DFT results

Task: estimate the HSE06 (relaxed in HSE06) result for the molecular O₂ interstitial defect in amorphous InZnO (In/Zn = 2/1) (Fermi level at the conduction band minimum, against O2 gas) (remark: a learned potential made the glass; not checked against measurements, and a related check on crystals missed; without dispersion).
Answer: standard deviation of the energy of formation at charge 0 across sites neighbouring voids 0.33 eV

Task: estimate the DD-PBE0 result for (O₂)_i in amorphous In–Ga–Zn–O (In:Ga:Zn = 1:4:1) (Fermi level at the conduction band minimum, against O2 gas) (remark: a learned potential made the glass; not checked against measurements, and a related check on crystals missed; without dispersion).
Answer: standard deviation of the energy of formation at charge 0 across sites neighbouring voids 0.41 eV, standard deviation of the energy of formation at charge -1 across sites neighbouring voids 0.36 eV and standard deviation of the energy of formation at charge -2 across sites neighbouring voids 0.21 eV